Formula; Symmetry; System; Method; Remark; Result; measured
ZnBe2Te3; Cc, no. 9; neutral vacant Be site (site 2 of 2), 36-atom simulation cell; hybrid DFT (HSE06); doubtful: a hybrid seldom loses a moment, so this one has probably kept a false state from its start; "calculated widest gap near the Fermi level 2.576 eV; calculated gap between filled and empty levels 0.000 eV; net spin moment of the cell 0.000 μB; largest spin moment on one atom 0.021 μB"; -
ZnGeN2; I-42d, no. 122; -; hybrid DFT (HSE06); -; "calculated widest gap near the Fermi level 3.019 eV; calculated gap between filled and empty levels 3.019 eV"; ZnGeN2 (Pna21): band gap = 3.2 eV
LiScTl2F6; Fm-3m; neutral Tl vacancy, 40-atom cell; DFT-PBEsol; -; "calculated widest gap near the Fermi level 4.475 eV; calculated gap between filled and empty levels 0.000 eV"; -
Rb2CN2; C2/m, no. 12; -; hybrid DFT (HSE06); -; "calculated widest gap near the Fermi level 4.061 eV; calculated gap between filled and empty levels 4.061 eV"; -
thortveitite-type In2Si2O7; -; Pd atom occupying an In lattice site, 1 of 6 replaced; hybrid DFT (HSE06); doubtful; calculated widest gap near the Fermi level 2.390 eV; -
ordered Mg0.25Zn0.75Se; P-43m, no. 215; neutral vacant Zn site, 32-atom simulation cell; HISS; -; "calculated widest gap near the Fermi level 2.913 eV; calculated gap between filled and empty levels 0.000 eV"; -
RaFAt; P4/nmm; Cl substituting for F, 1 in 8; r²SCANh; -; "calculated widest gap near the Fermi level 4.223 eV; calculated gap between filled and empty levels 4.223 eV"; -
ordered ZnS0.25Se0.75; P-4m2, no. 115; -; hybrid DFT (HSE06); -; "calculated widest gap near the Fermi level 2.500 eV; calculated gap between filled and empty levels 2.500 eV"; -
Au2BaSiSe4; I222, no. 23; -; hybrid DFT (HSE06); -; "calculated widest gap near the Fermi level 1.652 eV; calculated gap between filled and empty levels 1.652 eV"; -
RhNaK2H6; P-3m1, no. 164; neutral vacant K site, 30-atom simulation cell; DFT-PBEsol; -; "calculated widest gap near the Fermi level 2.615 eV; calculated gap between filled and empty levels 0.000 eV"; -
Na3AlAs2; Ibam; Se substituting for As, 1 in 16; optB88-vdW; doubtful: the moment doesn't fit the electron count, so bands are partly filled on this k-mesh; "calculated widest gap near the Fermi level 0.757 eV; calculated gap between filled and empty levels 0.000 eV"; -
PtCa2O4; Cmmm, no. 65; neutral vacant Ca site, 28-atom simulation cell; r²SCAN+D3(BJ); -; "calculated widest gap near the Fermi level 1.340 eV; calculated gap between filled and empty levels 0.000 eV"; -